DFT results

PBEsol run on La3Ru4Fe4B6 (Fmm2), +1.5% shear strain between [010] and [100] finished: electronic DOS in a window of about ±0.4 eV centered on the Fermi energy = 0.753 states/eV per atom, electron spin polarization in an energy window around EF = -25.84 %, largest local spin magnetic moment μ_spin = 1.354 μB, energy difference ΔE with respect to the unstrained lattice = 0.647 meV per atom, shear stress = 1.073 GPa
PBE+D3(BJ) run on HfSnS₄ (C2/m, No. 12) finished: electronic DOS in a window of about ±0.4 eV centered on the Fermi energy = 0.096 states/eV per atom